{"compound": "NaMgB4", "space_group": "P6/mmm", "method": "r2SCAN", "shear modulus [GPa]": 89, "elastic modulus (E) [GPa]": 213}
{"compound": "As1 Cd2 Sb1", "space_group": "P21/c", "method": "r2SCAN+rVV10", "shear modulus [GPa]": 23, "elastic modulus (E) [GPa]": 61}
{"compound": "Co1 Er1 Ge1", "space_group": "P-62m", "method": "r2SCAN", "shear modulus [GPa]": 68, "elastic modulus (E) [GPa]": 166}
{"compound": "Na10Cu5Ti4GeO20", "space_group": "C2/m", "method": "r2SCAN+U", "shear modulus [GPa]": 69, "elastic modulus (E) [GPa]": 173}
{"compound": "C11H9BN2F4", "space_group": "P1", "method": "r2SCAN+rVV10", "shear modulus [GPa]": 5, "elastic modulus (E) [GPa]": 12}
{"compound": "Cd4Ge3SiAs8", "space_group": "P-4", "method": "r2SCAN+rVV10", "shear modulus [GPa]": 32, "elastic modulus (E) [GPa]": 82}
{"compound": "Cs8 F30 Hf5 O2 Rb2", "space_group": "P-1", "method": "r2SCAN+rVV10", "shear modulus [GPa]": 14, "elastic modulus (E) [GPa]": 36}
{"compound": "Fe2W3O8", "space_group": "Cc", "method": "r2SCAN+U", "shear modulus [GPa]": 54, "elastic modulus (E) [GPa]": 148}
{"compound": "Ni2H", "space_group": "Pnnm", "method": "r2SCAN", "shear modulus [GPa]": 71, "elastic modulus (E) [GPa]": 192}
{"compound": "Ga3 Se1 Te2", "space_group": "Cmcm", "method": "r2SCAN+rVV10", "shear modulus [GPa]": 17, "elastic modulus (E) [GPa]": 43}
{"compound": "Ca1 Ga1 In1 O4", "space_group": "Pnma", "method": "r2SCAN", "shear modulus [GPa]": 82, "elastic modulus (E) [GPa]": 211}
{"compound": "Au2 Ga1 In1 Te4", "space_group": "I222", "method": "r2SCAN", "shear modulus [GPa]": 11, "elastic modulus (E) [GPa]": 27}
{"compound": "Br2 Ni1 Pt1 S2", "space_group": "P-3m1", "method": "r2SCAN+rVV10", "shear modulus [GPa]": 23, "elastic modulus (E) [GPa]": 57}
{"compound": "F5 Li11 Ni1 O10 V3", "space_group": "C2", "method": "r2SCAN+U", "shear modulus [GPa]": 70, "elastic modulus (E) [GPa]": 171}
{"compound": "stannite-type Cu2ZnSiTe4", "method": "r2SCAN+rVV10", "shear modulus [GPa]": 28, "elastic modulus (E) [GPa]": 73}
{"compound": "Li2NbN2", "space_group": "P-3m1", "method": "r2SCAN+D4", "shear modulus [GPa]": 129, "elastic modulus (E) [GPa]": 302}
{"compound": "CdIn6Sb4Se4", "space_group": "F-43m", "method": "r2SCAN+rVV10", "shear modulus [GPa]": 17, "elastic modulus (E) [GPa]": 44}
{"compound": "ScTi2N3", "space_group": "Immm", "method": "r2SCAN", "shear modulus [GPa]": 191, "elastic modulus (E) [GPa]": 463}
{"compound": "N3 Y1 Zr2", "space_group": "P4/mmm", "method": "r2SCAN", "shear modulus [GPa]": 150, "elastic modulus (E) [GPa]": 367}
{"compound": "NiBeSi", "space_group": "Pnma", "method": "r2SCAN", "shear modulus [GPa]": 97.3, "elastic modulus (E) [GPa]": 247}
{"compound": "Mg3 Se1 Te2", "space_group": "Imm2", "method": "r2SCAN+rVV10", "shear modulus [GPa]": 14, "elastic modulus (E) [GPa]": 39}
{"compound": "MoRuSi", "space_group": "F-43m", "method": "r2SCAN+rVV10", "shear modulus [GPa]": 86, "elastic modulus (E) [GPa]": 230}
{"compound": "O11 V2 W2", "space_group": "P21/c", "method": "r2SCAN+U", "shear modulus [GPa]": 46, "elastic modulus (E) [GPa]": 106}
{"compound": "Ag1 Cu1 In2 Te4", "space_group": "I-42m", "method": "r2SCAN+rVV10", "shear modulus [GPa]": 17, "elastic modulus (E) [GPa]": 46}